Simulation summary

Boltzmann equation in PET-MAD, on a structure that the potential relaxed and DFT didn't run on Tl2SeS (P4/mbm), temperature: 300 finished: mean width of the phonons, as a share of their frequency, at 300 K by the Boltzmann equation in a learned potential = 19.05 %
Boltzmann equation in PET-MAD, on a structure that the potential relaxed and DFT didn't run on Cu2SbI2 (R3m, No. 160), temperature: 300 finished: mean width of the phonons, as a share of their frequency, at 300 K by the Boltzmann equation in a learned potential = 50.09 %
Boltzmann equation in PET-MAD, on a structure that the potential relaxed and DFT didn't run on Be6B2S (Immm, No. 71), temperature: 300, grain: 20 finished: mean width of the phonons, as a share of their frequency, at 300 K by the Boltzmann equation in a learned potential = 2.90 %, share of the lattice thermal conductivity that is tunnelling between modes at 300 K by the Boltzmann equation in a learned potential = 4.89 %, share of the heat-carrying phonons' scattering that is by four-phonon collisions at 300 K by the Boltzmann equation in a learned potential = 13.6 %, free path beyond which half of the heat is carried at 300 K by the Boltzmann equation in a learned potential = 27.2 nm
Boltzmann equation in PET-MAD, on a structure that the potential relaxed and DFT didn't run on K4Cu2VAsS8 (P-1, No. 2), temperature: 300 finished: mean width of the phonons, as a share of their frequency, at 300 K by the Boltzmann equation in a learned potential = 9.39 %
Boltzmann equation in PET-OMat, on a structure that the potential relaxed and DFT didn't run on ilmenite-type MgMnO3, temperature: 300 finished: mean width of the phonons, as a share of their frequency, at 300 K by the Boltzmann equation in a learned potential = 0.90 %, share of the lattice thermal conductivity that is tunnelling between modes at 300 K by the Boltzmann equation in a learned potential = 2.00 %, share of the heat-carrying phonons' scattering that is by four-phonon collisions at 300 K by the Boltzmann equation in a learned potential = 5.0 %, free path beyond which half of the heat is carried at 300 K by the Boltzmann equation in a learned potential = 43.2 nm
Boltzmann equation in PET-MAD, on a structure that the potential relaxed and DFT didn't run on Cs2SrSnO4 (P2_1/c, No. 14), temperature: 300 finished: mean width of the phonons, as a share of their frequency, at 300 K by the Boltzmann equation in a learned potential = 12.19 %
Boltzmann equation in PET-OMat, on a structure that the potential relaxed and DFT didn't run on CuPd3O4 (Pmna, No. 53), temperature: 300 finished: mean width of the phonons, as a share of their frequency, at 300 K by the Boltzmann equation in a learned potential = 0.72 %, share of the lattice thermal conductivity that is tunnelling between modes at 300 K by the Boltzmann equation in a learned potential = 0.91 %, share of the heat-carrying phonons' scattering that is by four-phonon collisions at 300 K by the Boltzmann equation in a learned potential = 8.2 %, free path beyond which half of the heat is carried at 300 K by the Boltzmann equation in a learned potential = 115.1 nm
Boltzmann equation in PET-MAD, on a structure that the potential relaxed and DFT didn't run on Cs7Pb7AsO12 (R3, No. 146), temperature: 300 finished: mean width of the phonons, as a share of their frequency, at 300 K by the Boltzmann equation in a learned potential = 8.13 %
Boltzmann equation in PET-MAD, on a structure that the potential relaxed and DFT didn't run on CuB6S2 (Cmce, No. 64), temperature: 300 finished: mean width of the phonons, as a share of their frequency, at 300 K by the Boltzmann equation in a learned potential = 18.55 %
Boltzmann equation in PET-MAD, on a structure that the potential relaxed and DFT didn't run on Pt2HfS6 (P-31m, No. 162), temperature: 300 finished: mean width of the phonons, as a share of their frequency, at 300 K by the Boltzmann equation in a learned potential = 10.90 %
Boltzmann equation in PET-MAD, on a structure that the potential relaxed and DFT didn't run on Ag3Sn2Ge3As6 (I-43m, No. 217), temperature: 300 finished: mean width of the phonons, as a share of their frequency, at 300 K by the Boltzmann equation in a learned potential = 9.02 %
Boltzmann equation in PET-MAD, on a structure that the potential relaxed and DFT didn't run on Li2BrCl (R3m), temperature: 300 finished: mean width of the phonons, as a share of their frequency, at 300 K by the Boltzmann equation in a learned potential = 3.36 %
Boltzmann equation in PET-MAD, on a structure that the potential relaxed and DFT didn't run on L21 Ru2ZrSn, temperature: 300 finished: mean width of the phonons, as a share of their frequency, at 300 K by the Boltzmann equation in a learned potential = 0.19 %, share of the lattice thermal conductivity that is tunnelling between modes at 300 K by the Boltzmann equation in a learned potential = 0.51 %, share of the heat-carrying phonons' scattering that is by four-phonon collisions at 300 K by the Boltzmann equation in a learned potential = 7.7 %, free path beyond which half of the heat is carried at 300 K by the Boltzmann equation in a learned potential = 47.2 nm
Boltzmann equation in PET-MAD, on a structure that the potential relaxed and DFT didn't run on KCuCdTe2 (Pnma), temperature: 300 finished: mean width of the phonons, as a share of their frequency, at 300 K by the Boltzmann equation in a learned potential = 39.05 %
Boltzmann equation in PET-MAD, on a structure that the potential relaxed and DFT didn't run on Cs2PbSnTe4 (P2_1/c, No. 14), temperature: 300 finished: mean width of the phonons, as a share of their frequency, at 300 K by the Boltzmann equation in a learned potential = 8.43 %
Boltzmann equation in PET-OMat, on a structure that the potential relaxed and DFT didn't run on rock salt nickel oxide, temperature: 300 finished: mean width of the phonons, as a share of their frequency, at 300 K by the Boltzmann equation in a learned potential = 2.20 %, share of the lattice thermal conductivity that is tunnelling between modes at 300 K by the Boltzmann equation in a learned potential = 1.00 %, share of the heat-carrying phonons' scattering that is by four-phonon collisions at 300 K by the Boltzmann equation in a learned potential = 15.0 %, free path beyond which half of the heat is carried at 300 K by the Boltzmann equation in a learned potential = 156.0 nm
Boltzmann equation in PET-MAD, on a structure that the potential relaxed and DFT didn't run on Mg2Zr4Pt4Sn5 (R3m, No. 160), temperature: 300 finished: mean width of the phonons, as a share of their frequency, at 300 K by the Boltzmann equation in a learned potential = 1.56 %, share of the lattice thermal conductivity that is tunnelling between modes at 300 K by the Boltzmann equation in a learned potential = 5.62 %, share of the heat-carrying phonons' scattering that is by four-phonon collisions at 300 K by the Boltzmann equation in a learned potential = 7.0 %, free path beyond which half of the heat is carried at 300 K by the Boltzmann equation in a learned potential = 36.5 nm
Boltzmann equation in PET-OMat, on a structure that the potential relaxed and DFT didn't run on AlTiSiO5 (Pnma, No. 62), temperature: 300 finished: mean width of the phonons, as a share of their frequency, at 300 K by the Boltzmann equation in a learned potential = 1.94 %, share of the lattice thermal conductivity that is tunnelling between modes at 300 K by the Boltzmann equation in a learned potential = 8.27 %, share of the heat-carrying phonons' scattering that is by four-phonon collisions at 300 K by the Boltzmann equation in a learned potential = 8.3 %, free path beyond which half of the heat is carried at 300 K by the Boltzmann equation in a learned potential = 41.1 nm
Boltzmann equation in PET-OMat, on a structure that the potential relaxed and DFT didn't run on Ni2(AsO4)F (Cc), temperature: 300 finished: mean width of the phonons, as a share of their frequency, at 300 K by the Boltzmann equation in a learned potential = 2.21 %, share of the lattice thermal conductivity that is tunnelling between modes at 300 K by the Boltzmann equation in a learned potential = 14.10 %, share of the heat-carrying phonons' scattering that is by four-phonon collisions at 300 K by the Boltzmann equation in a learned potential = 5.4 %, free path beyond which half of the heat is carried at 300 K by the Boltzmann equation in a learned potential = 33.1 nm
Boltzmann equation in PET-OMat, on a structure that the potential relaxed and DFT didn't run on Mg3VO4 (Pm-3m, No. 221), temperature: 300 finished: mean width of the phonons, as a share of their frequency, at 300 K by the Boltzmann equation in a learned potential = 1.05 %, share of the lattice thermal conductivity that is tunnelling between modes at 300 K by the Boltzmann equation in a learned potential = 2.04 %, share of the heat-carrying phonons' scattering that is by four-phonon collisions at 300 K by the Boltzmann equation in a learned potential = 9.6 %, free path beyond which half of the heat is carried at 300 K by the Boltzmann equation in a learned potential = 47.0 nm
Boltzmann equation in PET-MAD, on a structure that the potential relaxed and DFT didn't run on Ag2BaSiTe4 (I222, No. 23), temperature: 300 finished: mean width of the phonons, as a share of their frequency, at 300 K by the Boltzmann equation in a learned potential = 18.22 %